Simulation summary

formula & space group & theory & result \\
\hline
In2SiSeS2 & C2/m, #12 & r2SCAN+rVV10 & density-of-states mass of conduction electrons 1.2 m_e; effective DOS Nc (T = 300 K) 3.2e+19 cm⁻³; E_CB2 − E_CB1 0.33 eV; hole effective mass 0.55 m_e; hole density-of-states effective mass 1.8 m_e; 300 K effective density of valence-band states NV 5.8e+19 cm⁻³ \\
Rb4AsCl & I4_1/amd, #141 & r2SCAN+rVV10 & density-of-states mass of conduction electrons 0.20 m_e; effective DOS Nc (T = 300 K) 2.3e+18 cm⁻³; E_CB2 − E_CB1 1.10 eV; hole effective mass 2.8 m_e; hole density-of-states effective mass 5.0 m_e; 300 K effective density of valence-band states NV 2.8e+20 cm⁻³ \\
MnMg30CaO32 & P4/mmm, #123 & r2SCAN+U & density-of-states mass of conduction electrons 0.25 m_e; effective DOS Nc (T = 300 K) 3.2e+18 cm⁻³; energy difference from the first conduction band to the next with the same spin 1.04 eV; separation between the spin-up and spin-down conduction band minima 0.05 eV; hole effective mass 2.6 m_e; hole density-of-states effective mass 3.6 m_e \\
C30H35N3O4 & P1, #1 & r2SCAN+rVV10 & density-of-states mass of conduction electrons 5.2 m_e; effective DOS Nc (T = 300 K) 3e+20 cm⁻³; E_CB2 − E_CB1 0.25 eV; hole effective mass 36 m_e; hole density-of-states effective mass 11 m_e; 300 K effective density of valence-band states NV 9e+20 cm⁻³ \\
CrGeMoO6 & P4_2nm, #102 & r2SCAN+U & density-of-states mass of conduction electrons 3.4 m_e; effective DOS Nc (T = 300 K) 1.6e+20 cm⁻³; energy difference from the first conduction band to the next with the same spin 0.49 eV; hole effective mass 2.8 m_e; hole density-of-states effective mass 4.2 m_e; 300 K effective density of valence-band states NV 2.1e+20 cm⁻³ \\
PtAg2Br6 & R-3, #148 & r2SCAN+rVV10 & density-of-states mass of conduction electrons 5.0 m_e; effective DOS Nc (T = 300 K) 2.8e+20 cm⁻³; E_CB2 − E_CB1 0.18 eV; hole effective mass 2.7 m_e; hole density-of-states effective mass 8.0 m_e; 300 K effective density of valence-band states NV 5.6e+20 cm⁻³ \\
Li3N2H16B3 & P2_1, #4 & r²SCAN & density-of-states mass of conduction electrons 0.98 m_e; effective DOS Nc (T = 300 K) 2.4e+19 cm⁻³; E_CB2 − E_CB1 0.25 eV; hole effective mass 5.8 m_e; hole density-of-states effective mass 4.4 m_e; 300 K effective density of valence-band states NV 2.3e+20 cm⁻³ \\
C10H16Cl2N4 & C2/c, #15 & r2SCAN+rVV10 & density-of-states mass of conduction electrons 8.6 m_e; effective DOS Nc (T = 300 K) 6.3e+20 cm⁻³; E_CB2 − E_CB1 0.00 eV; hole effective mass 3.5 m_e; hole density-of-states effective mass 8.0 m_e; 300 K effective density of valence-band states NV 5.7e+20 cm⁻³ \\
LiEu2CN2I3 & Fd-3m, #227 & r²SCAN & density-of-states mass of conduction electrons 0.63 m_e; effective DOS Nc (T = 300 K) 1.3e+19 cm⁻³; energy difference from the first conduction band to the next with the same spin 0.00 eV; separation between the spin-up and spin-down conduction band minima 0.54 eV; hole density-of-states effective mass 39 m_e; 300 K effective density of valence-band states NV 6.1e+21 cm⁻³ \\
PuRhPbO6 & P-31c, #163 & r²SCAN & density-of-states mass of conduction electrons 12 m_e; effective DOS Nc (T = 300 K) 1.1e+21 cm⁻³; energy difference from the first conduction band to the next with the same spin 0.03 eV; hole effective mass 5.5 m_e; hole density-of-states effective mass 8.0 m_e; 300 K effective density of valence-band states NV 5.7e+20 cm⁻³ \\
CsYB4H16 & I4_1/a, #88 & r²SCAN & density-of-states mass of conduction electrons 4.6 m_e; effective DOS Nc (T = 300 K) 2.5e+20 cm⁻³; E_CB2 − E_CB1 0.00 eV; hole effective mass 11 m_e; hole density-of-states effective mass 13 m_e; 300 K effective density of valence-band states NV 1.2e+21 cm⁻³ \\
Lu2LiRbO4 & Cmcm, #63 & r²SCAN & density-of-states mass of conduction electrons 0.80 m_e; effective DOS Nc (T = 300 K) 1.8e+19 cm⁻³; E_CB2 − E_CB1 0.20 eV; hole effective mass 3.4 m_e; hole density-of-states effective mass 5.0 m_e; 300 K effective density of valence-band states NV 2.8e+20 cm⁻³ \\
YbPbF7 & P2_1, #4 & r²SCAN & density-of-states mass of conduction electrons 19 m_e; effective DOS Nc (T = 300 K) 2.1e+21 cm⁻³; energy difference from the first conduction band to the next with the same spin 0.00 eV; separation between the spin-up and spin-down conduction band minima 1.21 eV; hole density-of-states effective mass 26 m_e; 300 K effective density of valence-band states NV 3.3e+21 cm⁻³ \\
Cs2ThBr6 & P-3m1 & r2SCAN+rVV10 & density-of-states mass of conduction electrons 18 m_e; effective DOS Nc (T = 300 K) 1.9e+21 cm⁻³; E_CB2 − E_CB1 0.09 eV; hole effective mass 2.4 m_e; hole density-of-states effective mass 4.8 m_e; 300 K effective density of valence-band states NV 2.6e+20 cm⁻³ \\
HfMgN2 & Pnma, #62 & r²SCAN & density-of-states mass of conduction electrons 1.0 m_e; effective DOS Nc (T = 300 K) 2.5e+19 cm⁻³; E_CB2 − E_CB1 0.18 eV; hole effective mass 0.44 m_e; hole density-of-states effective mass 0.63 m_e; 300 K effective density of valence-band states NV 1.3e+19 cm⁻³ \\
ZrCs2Ge2O7 & C2/c, #15 & r²SCAN & density-of-states mass of conduction electrons 0.59 m_e; effective DOS Nc (T = 300 K) 1.1e+19 cm⁻³; E_CB2 − E_CB1 0.16 eV; hole effective mass 4.0 m_e; hole density-of-states effective mass 4.9 m_e; 300 K effective density of valence-band states NV 2.7e+20 cm⁻³ \\
VTiNaCl6 & C2/c, #15 & r2SCAN+U & density-of-states mass of conduction electrons 8.2 m_e; effective DOS Nc (T = 300 K) 5.8e+20 cm⁻³; energy difference from the first conduction band to the next with the same spin 0.00 eV; separation between the spin-up and spin-down conduction band minima 0.66 eV; hole effective mass 17 m_e; hole density-of-states effective mass 8.4 m_e \\
double perovskite RuHoSr2O6 & - & r²SCAN & density-of-states mass of conduction electrons 1.9 m_e; effective DOS Nc (T = 300 K) 6.7e+19 cm⁻³; energy difference from the first conduction band to the next with the same spin 0.36 eV; hole effective mass 3.4 m_e; hole density-of-states effective mass 4.9 m_e; 300 K effective density of valence-band states NV 2.8e+20 cm⁻³ \\
BaGd2ZnO5 & Pnma & r²SCAN & density-of-states mass of conduction electrons 1.1 m_e; effective DOS Nc (T = 300 K) 2.9e+19 cm⁻³; energy difference from the first conduction band to the next with the same spin 0.11 eV; hole effective mass 1.1 m_e; hole density-of-states effective mass 1.8 m_e; 300 K effective density of valence-band states NV 6.2e+19 cm⁻³ \\
KP2HS6 & C2/c, #15 & r2SCAN+rVV10 & density-of-states mass of conduction electrons 1.8 m_e; effective DOS Nc (T = 300 K) 5.9e+19 cm⁻³; E_CB2 − E_CB1 0.14 eV; hole effective mass 1.9 m_e; hole density-of-states effective mass 3.2 m_e; 300 K effective density of valence-band states NV 1.4e+20 cm⁻³ \\
AgSiBO4 & I-4, #82 & r²SCAN & density-of-states mass of conduction electrons 0.51 m_e; effective DOS Nc (T = 300 K) 9.1e+18 cm⁻³; E_CB2 − E_CB1 4.49 eV; hole effective mass 5.3 m_e; hole density-of-states effective mass 19 m_e; 300 K effective density of valence-band states NV 2.1e+21 cm⁻³ \\
Na4SnO4 & P-1 & r²SCAN & density-of-states mass of conduction electrons 0.42 m_e; effective DOS Nc (T = 300 K) 6.7e+18 cm⁻³; E_CB2 − E_CB1 2.13 eV; hole effective mass 19 m_e; hole density-of-states effective mass 24 m_e; 300 K effective density of valence-band states NV 3e+21 cm⁻³ \\
HoPm3Cs4S8 & R-3m, #166 & r2SCAN+rVV10 & density-of-states mass of conduction electrons 1.0 m_e; effective DOS Nc (T = 300 K) 2.7e+19 cm⁻³; E_CB2 − E_CB1 0.00 eV; hole effective mass 0.97 m_e; hole density-of-states effective mass 1.9 m_e; 300 K effective density of valence-band states NV 6.7e+19 cm⁻³ \\
AuYb3O6 & P-1, #2 & r²SCAN & density-of-states mass of conduction electrons 27 m_e; effective DOS Nc (T = 300 K) 3.4e+21 cm⁻³; energy difference from the first conduction band to the next with the same spin 0.00 eV; hole effective mass 6.1 m_e; hole density-of-states effective mass 7.7 m_e; 300 K effective density of valence-band states NV 5.3e+20 cm⁻³ \\
C14H12O8S & P-1, #2 & r2SCAN+rVV10 & density-of-states mass of conduction electrons 3.8 m_e; effective DOS Nc (T = 300 K) 1.9e+20 cm⁻³; E_CB2 − E_CB1 0.53 eV; hole effective mass 6.2 m_e; hole density-of-states effective mass 5.0 m_e; 300 K effective density of valence-band states NV 2.8e+20 cm⁻³ \\
Ag5Cr2F12 & C2/m & r2SCAN+U & density-of-states mass of conduction electrons 6.4 m_e; effective DOS Nc (T = 300 K) 4.1e+20 cm⁻³; energy difference from the first conduction band to the next with the same spin 1.50 eV; hole effective mass 9.1 m_e; hole density-of-states effective mass 7.8 m_e; 300 K effective density of valence-band states NV 5.5e+20 cm⁻³ \\
Rb2H2Te & C2/c, #15 & r2SCAN+rVV10 & density-of-states mass of conduction electrons 2.4 m_e; effective DOS Nc (T = 300 K) 9.6e+19 cm⁻³; E_CB2 − E_CB1 0.16 eV; hole effective mass 6.4 m_e; hole density-of-states effective mass 11 m_e; 300 K effective density of valence-band states NV 9.5e+20 cm⁻³ \\
YbLi2GeOS3 & Cm, #8 & r²SCAN & density-of-states mass of conduction electrons 0.85 m_e; effective DOS Nc (T = 300 K) 2e+19 cm⁻³; E_CB2 − E_CB1 1.19 eV; energy separation ΔE to the next valence band 0.00 eV \\
ThCs2Cl4F2 & C2/m, #12 & r2SCAN+rVV10 & density-of-states mass of conduction electrons 11 m_e; effective DOS Nc (T = 300 K) 9.1e+20 cm⁻³; E_CB2 − E_CB1 0.01 eV; hole effective mass 4.6 m_e; hole density-of-states effective mass 6.0 m_e; 300 K effective density of valence-band states NV 3.7e+20 cm⁻³ \\
NpPtNaO6 & P-31c, #163 & r²SCAN & density-of-states mass of conduction electrons 23 m_e; effective DOS Nc (T = 300 K) 2.8e+21 cm⁻³; E_CB2 − E_CB1 0.00 eV; hole effective mass 3.4 m_e; hole density-of-states effective mass 8.2 m_e; 300 K effective density of valence-band states NV 5.9e+20 cm⁻³ \\
Zr6BeBa3Cl18 & R-3c, #167 & r2SCAN+rVV10 & density-of-states mass of conduction electrons 5.5 m_e; effective DOS Nc (T = 300 K) 3.2e+20 cm⁻³; E_CB2 − E_CB1 0.00 eV; hole effective mass 18 m_e; hole density-of-states effective mass 15 m_e; 300 K effective density of valence-band states NV 1.4e+21 cm⁻³ \\
TbMgInCl6 & P-31c & r2SCAN+rVV10 & density-of-states mass of conduction electrons 5.3 m_e; effective DOS Nc (T = 300 K) 3e+20 cm⁻³; E_CB2 − E_CB1 0.00 eV; hole effective mass 1.0 m_e; hole density-of-states effective mass 1.0 m_e; 300 K effective density of valence-band states NV 2.5e+19 cm⁻³ \\